Mn3Ni4Ga (I4/mmm, no. 139)
functional: r2SCAN meta-GGA
avg. Bader charge (Mn): 0.61 e
avg. Bader charge (Ni): -0.51 e
avg. Bader charge (Ga): 0.20 e

MnPd3Ga2 (P2/m, no. 10)
functional: r2SCAN meta-GGA
avg. Bader charge (Mn): 0.86 e
avg. Bader charge (Pd): -0.65 e
avg. Bader charge (Ga): 0.54 e

K4CdPd3O8 (C2/m)
functional: r2SCAN meta-GGA
avg. Bader charge (K): 0.82 e
avg. Bader charge (Cd): 1.21 e
avg. Bader charge (Pd): 1.23 e
avg. Bader charge (O): -1.02 e

La3Mg2Ni4 (C2/m)
functional: r2SCAN meta-GGA
avg. Bader charge (La): 1.15 e
avg. Bader charge (Mg): 1.31 e
avg. Bader charge (Ni): -1.52 e

Ca2Ag3AuAl4 (P-4m2, no. 115)
functional: r2SCAN meta-GGA
avg. Bader charge (Ca): 1.42 e
avg. Bader charge (Ag): -1.78 e
avg. Bader charge (Au): -1.99 e
avg. Bader charge (Al): 1.12 e

Tl2SrPuSe4 (P2/m, no. 10)
functional: r²SCAN+rVV10
avg. Bader charge (Tl): 0.56 e
avg. Bader charge (Sr): 1.48 e
avg. Bader charge (Pu): 1.81 e
avg. Bader charge (Se): -1.10 e

ZnTiO3 (P-1)
functional: r2SCAN meta-GGA
avg. Bader charge (Zn): 1.38 e
avg. Bader charge (Ti): 2.27 e
avg. Bader charge (O): -1.22 e

BaHfZn4 (P6/mmm, no. 191)
functional: r2SCAN meta-GGA
avg. Bader charge (Ba): 1.21 e
avg. Bader charge (Hf): 1.42 e
avg. Bader charge (Zn): -0.66 e

CePa8 (I4/mmm, no. 139)
functional: r2SCAN meta-GGA
avg. Bader charge (Ce): 0.40 e
avg. Bader charge (Pa): -0.05 e

Ta3Rh (P4/mmm)
functional: r2SCAN meta-GGA
avg. Bader charge (Ta): 0.43 e
avg. Bader charge (Rh): -1.30 e

Zr2Ni2Si (C2/c)
functional: r2SCAN meta-GGA
avg. Bader charge (Zr): 1.46 e
avg. Bader charge (Ni): -1.14 e
avg. Bader charge (Si): -0.64 e

Sc4C2BiAs (P-6m2, no. 187)
functional: r2SCAN meta-GGA
avg. Bader charge (Sc): 1.68 e
avg. Bader charge (C): -2.22 e
avg. Bader charge (Bi): -0.89 e
avg. Bader charge (As): -1.39 e

ZrTi2B6 (P6/mmm, no. 191)
functional: r2SCAN meta-GGA
avg. Bader charge (Zr): 1.66 e
avg. Bader charge (Ti): 1.53 e
avg. Bader charge (B): -0.79 e

Ru4Al3P (Pmmm, no. 47)
functional: r2SCAN meta-GGA
avg. Bader charge (Ru): -1.52 e
avg. Bader charge (Al): 2.09 e
avg. Bader charge (P): -0.19 e

Pd5Cu5Ag2 (P-1, no. 2)
functional: r2SCAN meta-GGA
avg. Bader charge (Pd): -0.23 e
avg. Bader charge (Cu): 0.21 e
avg. Bader charge (Ag): 0.04 e

C14H14N4O7 (P2_1, no. 4)
functional: r²SCAN+rVV10
avg. Bader charge (C): 0.41 e
avg. Bader charge (H): 0.12 e
avg. Bader charge (O): -0.81 e
avg. Bader charge (N): -0.44 e